formula & theory & remark & reaction energy (each species adsorbed separately) [eV] \\
\hline
surface reaction CH3CH(CH3)NC(CH3)NC(CH2)CH2_ads → CH3C(CH3)NC(CH3)NC(CH2)CH2_ads + H_ads on single-crystal Cu(111) & optB88-vdW//rev-vdW-DF2 & not checked against measurements & 0.70 \\